Computed values

When FeCl2 (C2/m) is calculated with HSE06, the calculated smallest valence-to-conduction band separation at the same k-point is 3.06 eV. We ran r2SCAN+rVV10 with HSE06 band edges on W on V's site in AgVO3·H2O (Pnma) (in the growth that favours it most) (remark: further charges may be stable) and found that its energy of defect formation with the Fermi level at the gap centre is 0.70 eV. We ran r2SCAN on Sr2SmCu2NbO8 (I4/mcm) and found that its spin wave (SW) bandwidth W$_{SW}$ is 439 meV and its maximum magnon velocity is 150 km s⁻¹. We ran r2SCAN+rVV10 on the 197Au Mössbauer spectrum of Na5AuSe12 (P21) and found that its Au Mössbauer ΔE$_Q$ is 2.30 mm/s, its V$_{zz}$(Au) is 21.7 ×10²¹ V/m² and its η$_Q$(Au) is 0.09. We ran r2SCAN+SOC on the scandium iron rhodium boride Sc$_2$FeRh$_5$B$_2$ (P4/mbm) and found that its m$_{orb}$(Fe) for M ∥ c is 0.053 Bohr magnetons, its orbital magnetic moment of scandium with spins along the a axis is -0.006 Bohr magnetons and its orbital magnetic moment of iron with spins along the a axis is 0.055 Bohr magnetons. We ran r2SCAN on the Mössbauer signal from 197Au nuclei in Sr-Cu-Au compound Sr$_3$CuAu (C2/m) and found that its Au Mössbauer ΔE$_Q$ is -1.43 mm/s, its V$_{zz}$(Au) is -13.3 ×10²¹ V/m² and its η$_Q$(Au) is 0.33. When trirutile ZnSb$_2$O$_6$ is calculated with r2SCAN+SOC, the σ$_{aa}$/τ at zero doping and T = 900 K is 0.00053 ×10¹⁸ per Ω m s and the c-axis electrical conductivity per relaxation time σ/τ of the undoped material at 900 K is 0.00054 ×10¹⁸ per Ω m s. When the Ta-Mo-Fe compound TaMo$_2$Fe$_9$ (R$\bar{3}$m) is calculated with r2SCAN+SOC, the m$_{orb}$(Ta) for M ∥ c is -0.028 Bohr magnetons, the orbital magnetic moment of tantalum with spins along the a axis is 0.005 Bohr magnetons and the orbital magnetic moment of molybdenum with spins along the a axis is 0.006 Bohr magnetons. When the strontium vanadium ruthenium arsenide SrVRuAs$_2$ (I$\bar{4}$m2) is calculated with r2SCAN+SOC, the magnetic anisotropy energy density is -0.21 MJ/m³ and the magnetic anisotropy energy (MAE) is -0.13 meV per magnetic atom. When F on O's site in YScO2Se (P21/m) (site 2e at 0.97 0.25 0.1, in the growth that favours it most) is calculated with r2SCAN with HSE06 band edges (remark: further charges may be stable), the energy of defect formation with the Fermi level at the gap centre is -0.37 eV. We ran HSE06+SOC on Sr2AuP (P21/m) and found that its intrinsic σ/τ at 600 K is 0.00012 ×10¹⁸ per Ω m s and its intrinsic σ/τ at 900 K is 0.010 ×10¹⁸ per Ω m s. We ran r2SCAN with HSE06 band edges on a Cd self-interstitial in mercury cadmium oxide HgCd$_2$O$_3$ (R$\bar{3}$m) (in equilibrium with the host's decomposition products) (remark: further charges may be stable) and found that its energy of formation for net charge +2 with the electron chemical potential at the VBM is 1.00 eV and its energy of formation for net charge +1 with the electron chemical potential at the VBM is 2.24 eV. We ran r2SCAN on the 193Ir Mössbauer spectrum of Y2Ir2Ag (Immm) and found that its Ir Mössbauer ΔE$_Q$ is 3.58 mm/s, its V$_{zz}$(Ir) is 20.6 ×10²¹ V/m² and its η$_Q$(Ir) is 0.90. When BaAgTeF (P4/nmm) is calculated with r2SCAN+SOC, the intrinsic σ/τ at 900 K is 2.6e-05 ×10¹⁸ per Ω m s. When the barium rhodium silicide BaRhSi (P4/nmm) is calculated with r2SCAN+rVV10, the magnetic moment per atom is 0.0 μB per atom. When Nb on Hf's site in Hf3TiO8 (I-42m) (site 4d at 0 0.5 0.25) is calculated with r2SCAN with HSE06 band edges (remark: further charges may be stable), the transition level ε(0/+) measured from the VBM is 4.07 eV, the transition level ε(0/+) measured down from the CBM is 1.09 eV, the transition level ε(−/0) measured from the VBM is 4.48 eV and the transition level ε(−/0) measured down from the CBM is 0.68 eV. We ran r2SCAN with HSE06 band edges on a F substitutional on O in ZnGaON (Pca2$_1$) (in equilibrium with the host's decomposition products) and found that its energy of defect formation with the Fermi level at the gap centre is -0.13 eV. We ran r2SCAN on AuAsSe (P1) and found that its daylight transmittance of a 10 nm film is 37 %. When Y3MgCuAu2In2 (Amm2) is calculated with r2SCAN, the η$_Q$(Mg) is 0.30. When CeYCu$_2$O$_2$S$_2$ (P4mm) is calculated with r2SCAN, the saturation magnetisation μ_0M_s is 0.092 T. We ran r2SCAN with HSE06 band edges on a Si self-interstitial in Zn$_2$SiO$_4$ (I$\bar{4}$2d) (at the chemical potential limit most favorable to the defect) and found that its energy of formation for net charge +2 with the electron chemical potential at the VBM is -1.08 eV. When CsFe(SO$_4$)$_2$ (P$\bar{3}$) is calculated with r2SCAN+SOC, the orbital moment of Fe with magnetisation in the [1 0.02 0.02] direction is 0.015 Bohr magnetons and the orbital moment of Fe with magnetisation in the [0.48 1 0.10] direction is 0.015 Bohr magnetons. When the Ni-Pd-Pt compound Ni$_2$PdPt (Cmmm) is calculated with r2SCAN+SOC, the magnetic anisotropy energy density is 0.26 MJ/m³ and the magnetic anisotropy energy (MAE) is 0.043 meV per magnetic atom. We ran HSE06 on a B substitutional on Sn in antiperovskite Sr$_3$SnO (Pm$\bar{3}$m) and found that its transition level ε(−/0) measured from the VBM is 0.05 eV and its transition level ε(−/0) measured down from the CBM is 0.10 eV.